According to r2SCAN-D4//ωB97X-D3(BJ), the gas-phase dissociative ionization e⁻ + GaCpMe2 → GaCpMe⁺ + CH3 + 2 e⁻ (remark: not checked against measurements) has a thermochemical threshold energy at 0 K of 8.37 eV.
According to transition-state theory with Eckart tunneling on r2SCAN-D4//ωB97X-D3(BJ), the gas-phase reaction Al(CH3CH(CH3)O)(CH3)2 + Si(NH2)4 → Al(CH3CH(CH3)O)(CH3)(NH2) + Si(CH3)(NH2)3 (second reactant: a molecular model of an amino group; surface modeled: silicon nitride) (remark: not checked against measurements; the pair has a much lower bound form, so the molecule may stay on the site instead; another of the model's groups binds in the highest saddle, which may lie too low) has a log10 of the rate constant in cm³ molecule⁻¹ s⁻¹ (100 °C, high-pressure limit) of -22.0, a log10 of the rate constant in cm³ molecule⁻¹ s⁻¹ (200 °C, high-pressure limit) of -21.1, a log10 of the rate constant in cm³ molecule⁻¹ s⁻¹ (300 °C, high-pressure limit) of -20.4 and a log10 of the rate constant in cm³ molecule⁻¹ s⁻¹ (400 °C, high-pressure limit) of -20.0.
At the r2SCAN ΔSCF level, substitutional Pb on the In site (PbIn) in bixbyite diindium trioxide (charge +1, on the In site with 6 O at 2.13 to 2.23 Å, atom: O with 1 Pb at 2.14 Å and 3 In at 2.21 to 2.26 Å, 2.1 Å from the defect) (remark: such values missed their lab check) shows a core-level O 1s binding-energy shift (relative to the perfect crystal) of 0.62 eV, an initial-state part of the O 1s shift (relative to the perfect crystal) of 0.85 eV and a final-state (screening) part of the O 1s shift (relative to the perfect crystal) of -0.23 eV.
At the HISS level, oxygen vacancy (V_O) close to the interface between amorphous SiO2 and amorphous InGaZnO4 (0.3 Å into the amorphous SiO2 from interface 1, at a site bonded to 1 In + 1 Si + 1 Zn) (remark: one site in one model; a metastable level in HSE06; the same calculation in HSE06 missed its lab check) shows a transition level above valence band of amorphous InGaZnO4 (+1/0) of 3.02 eV.
At the transition-state theory on ωB97M-V//r2SCAN+rVV10 level, MoO2Cl2 adsorbed on a full inhibitor layer of CF3COOH (bound by CF3COOH + OH* → C2O2F3* + H2O; 3.4 per nm²), less one molecule per cell, on amorphous SiO2 surface bearing 4.1 OH groups per nm² (1.45 nm² cell, gas at 10 Pa) (remark: not checked against measurements; one patch of a glass that a learned potential made; the slab has a lower form; with estimated vibrations) shows a log10 of the equilibrium fractional coverage by the intact molecule, ignoring reactions (400 °C) of -7.7.
At the a collision-limit estimate on PBE0-D3(BJ) level, the gas-phase reaction ZrCp(NEt2)3 → ZrCp(NEt2)2 + NEt2 (remark: not checked against measurements) shows a log10 of an upper bound on the high-pressure rate constant in s⁻¹ (200 °C) of -14.1, a log10 of an upper bound on the high-pressure rate constant in s⁻¹ (300 °C) of -8.0 and a log10 of an upper bound on the high-pressure rate constant in s⁻¹ (400 °C) of -3.7.
According to scalar-relativistic CCSD(T), an isolated pair of neutral Ga and Sr atoms (lowest electronic state found, head-on collision, by centre-of-mass energy) (remark: not checked against measurements) has a distance of closest approach (at 1 eV) of 2.386 Å, a distance of closest approach (at 3 eV) of 2.104 Å, a distance of closest approach (at 10 eV) of 1.738 Å, a distance of closest approach (at 30 eV) of 1.404 Å, a distance of closest approach (at 100 eV) of 1.083 Å and a distance of closest approach (at 300 eV) of 0.828 Å.
At the rev-vdW-DF2 level, adsorbed cyclic CH2CH2CH2CH2CH2 on the TiN(100) surface exposing both N and Ti (remark: this method missed its lab check) shows an adsorption energy (negative if bound) of -0.46 eV and a formation energy (against CH4(g) and H2(g)) of 3.00 eV.
According to scalar-relativistic Hartree-Fock, the boron–tungsten neutral-atom pair in isolation (lowest electronic state found, spin-unrestricted) (remark: unlike r2SCAN's) has a net number of unpaired spins (0.6 Å apart) of 3, a net number of unpaired spins (0.7 Å apart) of 3, a net number of unpaired spins (1.3 Å apart) of 3, a net number of unpaired spins (1.4 Å apart) of 3, a net number of unpaired spins (1.5 Å apart) of 3 and a net number of unpaired spins (1.8 Å apart) of 5.
At the PBEsol ΔSCF on r2SCAN+rVV10 geometries level, a surface Ni atom (bonded to H, 6 Al and 3 Ni, and to Se of the adsorbate; 0.1 Å below the adsorbate-free surface's top heavy atom; one of 2 alike) beside reacted H2Se (split into Se (on Al and Ni) and 2 × H (on Ni)) on clean (110) surface of NiAl (coverage 1.08 per nm²) (remark: its lab check passed, but had no case like this; other products may be lower) shows a core-level Ni 2p3/2 binding energy (from the Fermi level, calibrated to one measured line) of 852.78 eV and a core-level Ni 2p3/2 binding-energy shift (relative to the substrate's own line) of -0.09 eV.
At the PBEsol + harmonic transition-state theory on rescaled r2SCAN geometries and vibrations level, one fluorine atom introduced into the amorphous Ti35Al15N50 structure (mean over cells, no tunneling) (remark: not checked against measurements; the glass itself settled at a saddle, which makes this unsure; a most stable site has a host atom moved to another place, and a lower one may have been missed; for H in metallic glasses such barriers are mostly above the measured ones; a learned potential made the glass; may be off by several orders of magnitude) shows a log10 of the diffusivity in m²/s (25 °C) of -50.5, a log10 of the diffusivity in m²/s (100 °C) of -41.7 and a log10 of the diffusivity in m²/s (400 °C) of -26.1.
At the ωB97M-V//ωB97X-D3(BJ) level, the gas-phase dissociative ionization e⁻ + SnMe3Ph → SnMe2Ph + CH3⁺ + 2 e⁻ (remark: not checked against measurements) shows a thermochemical threshold energy at 0 K of 12.70 eV.
According to DFT-r2SCAN, wurtzite AlN co-doped with Ga (4.17% of cation sites) and La (4.17% of cation sites) (stress-free, one quasi-random Al44Ga2La2N48 cell) has a static permittivity perpendicular to c (at fixed strain) of 8.70 and a static permittivity along c (at fixed strain) of 10.25.
At the r2SCAN with spin–orbit coupling + Boltzmann transport level, D023 Al3Zr (I4/mmm) (D023 structure) (remark: the same calculation in r2SCAN missed its lab check) shows a phonon-limited resistivity at 373 K (along a) of 11.1 μΩ cm, a phonon-limited resistivity at 373 K (along c) of 21.9 μΩ cm and a phonon-limited resistivity at 373 K (averaged over directions) of 13.3 μΩ cm.
According to ωB97M-V/C-PCM//B3LYP-D4 with no outer waters, the formation of [B(C6H6O7)(OH)(H2O)] and H2O from [B(OH)3] and C6H8O7 in aqueous solution (ligand, in any protonation state: citrate) (remark: not checked against measurements, and ωB97M-V/SMD's mean absolute error on binding constants is 8.1 log units) has a log10 of the equilibrium constant at 25 °C of -4.0.
At the rev-vdW-DF2//r2SCAN+rVV10 level, the reaction Al* + 3 F* + Hacac(g) → Al vacancy + AlF2(acac)(g) + HF(g) at a top Al atom (originally bonded to 2 O and 2 F) on a-Al2O3 surface, F surface density 7.2 nm⁻² (1.11 nm² cell) (remark: r2SCAN+rVV10 missed its lab check on which materials etch; one patch of a glass that a learned potential made; the surface is metastable, as it has a lower form) shows an overall reaction energy per atom removed of 1.72 eV.
According to transition-state theory with Eckart tunneling on r2SCAN-D4//ωB97X-D3(BJ), the gas-phase reaction SiCl3(CH2CH2CH3) + Si(OH)3(Si(OH)3) → Si(OH)3(SiCl2(CH2CH2CH3)) + SiCl(OH)3 (second reactant: a molecular model of an oxygen vacancy, which is an Si-Si bond; surface modeled: silica) (remark: not checked against measurements; another of the model's groups binds in the highest saddle, which may lie too low) has a log10 of the rate constant in cm³ molecule⁻¹ s⁻¹ (100 °C, high-pressure limit) of -44.3, a log10 of the rate constant in cm³ molecule⁻¹ s⁻¹ (200 °C, high-pressure limit) of -38.7, a log10 of the rate constant in cm³ molecule⁻¹ s⁻¹ (300 °C, high-pressure limit) of -35.0 and a log10 of the rate constant in cm³ molecule⁻¹ s⁻¹ (400 °C, high-pressure limit) of -32.4.
According to DFT-r2SCAN, Cu substituting for Al at the Σ5 (310)[001] symmetric tilt grain boundary in RuAl with the CsCl structure (substituting for Al 2.6 Å from the boundary plane, one solute atom per 0.84 nm²) (remark: not checked against measurements) has a segregation energy from a substitutional site in bulk RuAl (negative if bound) of 0.04 eV.
According to r2SCAN-D4//PBE0-D3(BJ), the gas-phase reaction TiCl3(OtBu) → TiCl3(OH) + Me2C=CH2 (remark: not checked against measurements) has an activation enthalpy at 298 K (one step) of 154.1 kJ/mol.
According to DD-RSH-CAM, a Pd interstitial (Pd_i) in ZrO2 (zirconium(IV) oxide) (No. 29) (remark: a lower state may be missing; less sure for a partly filled d or f shell; a charge may not be stable; this method missed its lab check) has a transition level above valence band (+4/+3) of 1.89 eV, a transition level below conduction band (+4/+3) of 4.58 eV, a transition level above valence band (+3/+2) of 1.94 eV and a transition level below conduction band (+3/+2) of 4.53 eV.
At the DFT-r2SCAN level, Al-doped β-Ga2O3 (C2/m, 8.33% of Ga sites substituted, 3.2×10²¹ cm⁻³) (periodic array of neutral dopants, site beside 6 O, at the undoped r2SCAN lattice, site symmetry m, no spin-orbit coupling) (remark: not checked against measurements; another form is close in energy, and other methods may prefer it) shows a dopant scattering potential for electrons (rms matrix element times cell volume, between states 0.87 Å⁻¹ apart and 1.74 eV from the band edge) of 21 eV Å³.
At the DFT-r2SCAN level, an In atom (neighbours O at 2.08, 2.10 and 2.24 Å; H at 1.68 Å; nearest metal In at 3.37 Å; 1.68 Å from the defect) at an O vacancy holding one H (charge 0; as H on metal; the missing O was bonded to 2 In and 1 Zn; nearest metals In at 1.9 Å, In at 2.3 Å, Zn at 2.4 Å, In at 3.2 Å and Zn at 3.3 Å) in InGaZnO4 in a low-density amorphous state at 5.53 g/cm³ (remark: a learned potential made the glass; this form is never the stable one in HSE06) shows a net s spin on the atom (in its PAW sphere) of -0.006 electrons, a net p spin on the atom (in its PAW sphere) of 0.001 electrons and a net d spin on the atom (in its PAW sphere) of 0.006 electrons.
At the scalar-relativistic Hartree-Fock level, an isolated pair of neutral F atoms (lowest electronic state found, relative to the separate atoms) (remark: not checked against measurements) shows an interaction energy (1.3 Å apart) of 1.471 eV.
According to optB88-vdW//rev-vdW-DF2, the Mo(NO) adsorbate on Mo(111) (remark: the same calculation in rev-vdW-DF2 missed its lab check; some starts fell apart, so it may be short-lived) has a formation energy (against Mo(s), NH3(g), H2O(g) and H2(g)) of 1.00 eV.